Bi adsorbed on free-standing single-layer InSe
functional: rev-vdW-DF2
remark: not checked against measurements
binding energy of the free neutral atom to the sheet (positive if bound): 0.39 eV

MoO2(C2H5)I/Mo(110)
functional: rev-vdW-DF2
remark: this method missed its lab check
formation energy (against Mo(s), CH4(g), HI(g), H2O(g) and H2(g)): -3.65 eV

hydroxylated rutile SnO2 (110) surface with terminal and bridging OH densities of 4.7 and 4.7 nm⁻² respectively, reaction O-H* + In(NMe2)3 → O-In(NMe2)2* + HNMe2 (first ligand exchange), 1.29 nm² cell
functional: HSE06-D3(BJ)//r²SCAN+rVV10
remark: r2SCAN+rVV10 missed its lab check on barriers; no saddle was found; sensitive to the slab's thickness
overall barrier (largest rise from any state to a later one, desorption included): 1.39 eV

rutile TiO2 with 1 Y for Ti and 1 Ta for Ti in 16 formula units, lowest arrangement found, stress-free, space group Cm, the ideal rutile cell's axes a ≤ b, single domain at 0 K and fixed strain
functional: r²SCAN+rVV10 with PBEsol's Born charges and ε∞
remark: this method missed its lab check; the rutile cell can't hold a distortion that may lower it; functionals disagree on how polar it is; the cell is polar, so this may be a frozen ferroelectric's response; undoped rutile TiO2 comes out much too soft
permittivity between fields of ±1 MV/cm (along b): 242
polarization induced by 1 MV/cm (along b, in the stiffer sense): 20.67 μC/cm²
energy density stored at 1 MV/cm (along b, in the stiffer sense): 8.31 J/cm³
polarization induced by 1 MV/cm (along b, in the softer sense): 22.09 μC/cm²
energy density stored at 1 MV/cm (along b, in the softer sense): 8.69 J/cm³

m-hafnium(IV) oxide, interstitial Ir atom (Ir_{i}), net spin 1 μB at charge 0 and 0 μB at charge -1, in a metastable form at charge -1
functional: HISS
remark: one charge is never the lowest (negative U)
mass-weighted displacement ΔQ between the charge states (0/-1): 3.77 amu^½ Å
largest displacement of an atom between the charge states (0/-1): 0.29 Å

T-phase (P4mm) BaTiO3 (001) layer between two grounded Pt (001) contacts, 25 cation planes thick, ending in TiO2, fcc Pt strained to fit the film, abrupt single-domain model
functional: r²SCAN+rVV10
remark: the same calculation in HSE06 missed its lab check; carriers spilled into the film in r2SCAN+rVV10, so barriers and fields reflect a pinned band edge, not the interface
electron barrier (interface that the polarization points away from): 0.36 eV
electron barrier (interface that the polarization points toward): -0.24 eV
hole barrier (interface that the polarization points away from): 1.86 eV
hole barrier (interface that the polarization points toward): 2.46 eV

amorphous In-Ga-Zn oxide (In:Ga:Zn = 1:2:1), O atom (bonded to 1 In and 2 Ga; 2.69 Å from the defect) at interstitial H (charge -1; as a hydroxyl; nearest metals Ga at 2.3 Å, Zn at 2.3 Å, In at 2.6 Å, Ga at 2.8 Å and Ga at 3.0 Å)
functional: r²SCAN
remark: not checked against measurements; a learned potential made the glass; it may ionize in a larger cell; metals trap two of the electrons, and in HSE06 such forms are almost never as stable as charge +1; without the cell's charged background, about 0.2 eV higher per unit of positive charge; with the core hole its sign may differ
initial-state O 1s binding-energy shift (relative to its element's mean in the defect-free film): -0.06 eV
initial-state O 1s binding-energy shift (relative to the same atom without the defect): 0.11 eV

transition state of the gas-phase reaction Ru(C2H5)Cp(CO)2 + SiCl(OSiH3)3 → RuCpCl(CO)2 + Si(OSiH3)3(CH2CH3), singlet path, step 2 of 2; second reactant: a molecular model of a chloride; surface modeled: silica
functional: ωB97X-D3(BJ)
Ru-C distance (bond that the reaction breaks): 2.85 Å
Ru-C Mayer bond order (bond that the reaction breaks): 0.20
Si-Cl distance (bond that the reaction breaks): 3.35 Å
Si-Cl Mayer bond order (bond that the reaction breaks): 0.11
Ru-Cl distance (bond that the reaction forms): 3.12 Å
Ru-Cl Mayer bond order (bond that the reaction forms): 0.23

Pca2₁ HfO2 with 6.25% La on cation sites, compensated by vacancies on 1.56% of O sites, (001) film at +3% biaxial strain, one quasi-random Hf30La2O63 cell, single domain, axis 1 the long one and 3 along the polarization as counted from fluorite
functional: r²SCAN+rVV10
clamped-ion piezoelectric constant e33: 0.49 C/m²
internal-strain part of the piezoelectric constant e33: -3.43 C/m²
clamped-ion elastic constant C33: 407 GPa

vacant O site with 2 neighboring Hf exchanged for 2 La near the boundary between an amorphous HfO2 film and the underlying amorphous In3GaZn2O8, 0.1 Å into the amorphous HfO2 from interface 1
functional: HSE
remark: one site in one model; a metastable level; this method missed its lab check
transition level above valence band of amorphous In3GaZn2O8 (+2/+1): 1.33 eV
transition level above valence band of amorphous In3GaZn2O8 (+1/0): 0.71 eV

amorphous Ga2O3, O vacancy (charge +1; the missing O was bonded to 3 Ga; nearest metals Ga at 1.9 Å, Ga at 2.2 Å, Ga at 2.3 Å, Ga at 3.3 Å and Ga at 3.4 Å)
functional: HSE
remark: not checked against measurements; a learned potential made the glass
energy relative to the mean of the two neighbouring charge states (positive if this form is never stable): 0.82 eV

the product complex of the gas-phase ligand exchange IrF6 + Al(C2H5)3 → Ir(C2H5)F5 + Al(C2H5)2F, quartet
functional: ωB97X-D3(BJ)
Ir-F distance (bond that the reaction breaks): 3.95 Å
Ir-F Mayer bond order (bond that the reaction breaks): 0.00
Al-C distance (bond that the reaction breaks): 4.78 Å
Al-C Mayer bond order (bond that the reaction breaks): 0.00
Ir-C distance (bond that the reaction forms): 2.04 Å
Ir-C Mayer bond order (bond that the reaction forms): 0.95

amorphous phase of In-Ga-Zn-O with 1:1:2 cation stoichiometry, H atom (neighbours Zn at 1.68 Å (which has 3 O), In at 1.88 Å (5 O); nearest O at 2.73 and 2.77 Å) at an O vacancy holding one H (charge 0; as H on metal; the missing O was bonded to 3 In and 1 Zn; nearest metals Zn at 1.9 Å, In at 2.2 Å, In at 2.8 Å, In at 3.4 Å and Zn at 3.8 Å)
functional: LAK on r²SCAN geometries
remark: a learned potential made the glass; this form is never the stable one in HSE06
net s spin on the atom (in its PAW sphere): 0.003 electrons

BH2* dissociation to BH* + H* at the (10-15) surface of ruthenium
functional: harmonic transition-state theory on rev-vdW-DF2
remark: this method missed its lab check on barriers
log10 of the forward rate constant in s⁻¹ (200 °C): 11.8
log10 of the forward rate constant in s⁻¹ (300 °C): 12.1
log10 of the forward rate constant in s⁻¹ (400 °C): 12.3
log10 of the backward rate constant in s⁻¹ (300 °C, per site at unit coverages): 9.9

interstitial H near the Si0.5Ge0.5/Si(001) interface, with the Si0.5Ge0.5 pseudomorphic, 4.2 Å into the Si0.5Ge0.5 from interface 1, bonded to 2 Si at charge +1, bonded to 1 Si at charge -1
functional: HSE
remark: one site in one model
net spin moment (charge state -1): 0.00 μB
length of the H atom's shortest bond, to Si (charge state -1): 1.624 Å
intrinsic atomic orbital (IAO) charge of the H atom (charge state -1): -0.22 e

Si–Ge oxidation by HO2⁻(aq) in SiGe modeled as the Si(GeH3)3-GeH3 cluster, 3 further explicit waters, etchant at 1 mol/L, multistep oxidation
functional: LC-ωPBE-D3(BJ)/SMD//B3LYP-D4
remark: this method missed its lab check; ωB97M-V's barriers for Ge and SiGe are far above those from measured etch rates
Gibbs energy barrier at 25 °C (largest rise from the reactants or any minimum reached first): 103.1 kJ/mol
log10 of the Eyring rate per bond in s⁻¹ (25 °C, 1 mol/L of etchant): -5.3

gas-phase ion-pair formation e⁻ + PMe2Ph → PMePh⁺ + CH3⁻ + e⁻
functional: ωB97M-V//ωB97X-D3(BJ)
remark: not checked against measurements
thermochemical threshold energy at 0 K: 10.06 eV

monoclinic HfO2(001) between TiN(111) electrodes, Hf atom (bonded to 5 O at 1.99 to 2.39 Å and 1 Ti at 2.96 Å; 2.7 Å into the monoclinic HfO2(001) from the electrode's outer plane) in a stack
functional: r²SCAN ΔSCF
remark: atoms' shifts narrowly missed their lab check; one small model of the interface; a final state screened by an electron from the metal, up to 1 eV under the poorly screened one; the oxide's binding energies are probably too high
difference of the Hf 4f binding energy from that of gaseous HfF4 (the solid's counted from the Fermi level, and the gas's from the vacuum level): -8.85 eV

ionizing collision of an electron with a free RhBr molecule yielding Rh + Br⁺ + 2e
functional: B2GP-PLYP-D3(BJ)//ωB97X-D3(BJ)
remark: not checked against measurements; includes a large, rough spin-orbit shift; a ground state's spin is unsure; an atom's spin-orbit lowering may be too small
thermochemical threshold energy at 0 K: 14.73 eV

amorphous In-Ga-Zn oxide (In:Ga:Zn = 3:1:2), O vacancy (charge +1; the missing O was bonded to 4 In; nearest metals In at 1.9 Å, In at 2.2 Å, In at 2.3 Å, In at 2.4 Å and Ga at 3.4 Å)
functional: r²SCAN
remark: not checked against measurements; a learned potential made the glass; it may ionize in a larger cell
standard deviation of the whole ESR pattern from In, Ga and H hyperfine splittings: 273.9 mT
standard deviation of the whole ESR pattern from In, Ga and H hyperfine splittings (without the nucleus that adds most): 38.4 mT
participation ratio of the spin (as a share of a cell of about 170 atoms): 0.054

methylated amorphous SiO2 (a model of SiOCH), with 2.8 Si-CH3 and 1.4 OH per nm², reaction O-H* + Ta(NMe2)5 → O-Ta(NMe2)4* + HNMe2 (Ta(NMe2)5 = pentakis(dimethylamido)tantalum), 1.45 nm² cell, gas at 10 Pa
functional: transition-state theory on optB88-vdW//r²SCAN+rVV10
remark: r2SCAN+rVV10 missed its lab check on sticking probabilities; one patch of a glass that a learned potential made; the slab may have a lower form
log10 of the net rate per site in s⁻¹, ignoring competing reactions (150 °C): 4.1
log10 of the net rate per site in s⁻¹, ignoring competing reactions (250 °C): 4.1
log10 of the net rate per site in s⁻¹, ignoring competing reactions (350 °C): 4.0
log10 of the net rate per site in s⁻¹, ignoring competing reactions (450 °C): 4.0

simple cubic elemental antimony, r2SCAN structure
functional: r²SCAN with spin–orbit coupling + Boltzmann transport with a constant mean free path
remark: the same calculation in r2SCAN missed its lab check; without dispersion, so weakly bound layers or chains may lie too far apart; the lattice has imaginary phonons at 295 K in one or more functionals
ordinary weak-field Hall coefficient at 295 K (negative if electron-like): 0.153 ×10⁻¹⁰ m³/C

NbRh intermetallic (Pmma)
functional: TASK
remark: not checked against measurements; the lattice has imaginary phonons at 295 K in one or more functionals
ballistic conductance per area (across the (111) plane): 1.03 ×10¹⁵ S/m²
ballistic conductance per area (mean over all planes): 0.923 ×10¹⁵ S/m²

V_O at a (100) 180° domain wall in tetragonal BaTiO3, with a and b clamped to SrTiO3, charge +2, defect at (0.5, 0.5, 0) of the non-polar parent's cell, one defect per 65 Å² of wall, wall moving held flat
functional: PBEsol on r²SCAN+rVV10 geometries
remark: not checked against measurements
barrier for the same area of wall without the defect: 0.307 eV

surface-bound Al(CH3)2ClI on aluminum-terminated Al3Ti(110)
functional: optB88-vdW//rev-vdW-DF2
remark: the same calculation in rev-vdW-DF2 missed its lab check
formation energy (against Al(s), CH4(g), HCl(g), HI(g) and H2(g)): -2.84 eV

aluminium arsenide (AlAs), C–O complex (CAs–OAs), in its lowest form at each charge
functional: r²SCAN
remark: the pair may not be bound; not checked against measurements
transition level above valence band (0/-2): 1.59 eV
pressure coefficient of the transition level's height above the valence band (0/-2): -11 meV/GPa
pressure coefficient of the transition level's depth below the conduction band (0/-2): -8 meV/GPa

Ge(100)-(2×1), with one Br on each dimer atom, etch step (*Ge)GeBr3 → *GeBr + GeBr2(g) (GeBr2 leaving; once the site has reacted with 2 Br2), 1.28 nm² cell
functional: RPBE//r²SCAN+rVV10
remark: r2SCAN+rVV10 missed its lab check on barriers; includes the strain of a crowded layer; other bonds change too
overall barrier (largest rise from any state to a later one, desorption included): 0.17 eV

Al2O3 on In3GaZn2O8 (both amorphous), O atom (bonded to 2 Al at 1.79 to 1.80 Å, 1 Zn at 2.02 Å and 1 In at 2.41 Å; 3.2 Å from the defect's centre; 0.7 Å into the amorphous In3GaZn2O8 from the interface) at an O vacancy with added NH (charge +3; spin moment 1 μB; 1.0 Å into the amorphous In3GaZn2O8 from the interface) in a stack
functional: HSE
remark: one small model of the interface; includes a wider rearrangement of the stack; atoms move off their sites
intrinsic-atomic-orbital (IAO) charge of O (ground state): -0.96 e

AlHI(a) → AlH(a) + I(a) on CoAl(110)-Al/Co
functional: harmonic transition-state theory on optB88-vdW//rev-vdW-DF2
remark: the same calculation in rev-vdW-DF2 missed its lab check on barriers
log10 of the forward rate constant in s⁻¹ (200 °C): 6.2
log10 of the forward rate constant in s⁻¹ (300 °C): 7.3
log10 of the forward rate constant in s⁻¹ (400 °C): 8.0
log10 of the backward rate constant in s⁻¹ (300 °C, per site at unit coverages): 6.9

pair of neutral Kr and Pb atoms in vacuum, lowest electronic state found, relative to the separate atoms
functional: scalar-relativistic ωB97M-V
remark: not checked against measurements; lacks spin-orbit coupling, which matters here
interaction energy (3 Å apart): 0.018 eV
interaction energy (3.25 Å apart): -0.059 eV

gaseous Mo(CO)3, name: tricarbonylmolybdenum
functional: PBE0-D3(BJ)//ωB97X-D3(BJ)
vertical ionization energy: 8.30 eV
adiabatic ionization energy: 8.08 eV

amorphous InGaZnO4 of low density (5.53 g/cm³), metal with a share of the trapped electrons at interstitial H (charge -1; with two electrons trapped on metals)
functional: LAK on r²SCAN geometries
remark: such values missed their lab check, which had only other elements; a learned potential made the glass; some sites may ionize in a larger cell; some sites aren't minima in HSE06; most sites include a lasting rearrangement of the glass; most sites are probably less stable than at charge +1
size of the quadrupole coupling C_Q of ¹¹⁵In (mean over the 5 sites where it's bonded to 5 O): 206 MHz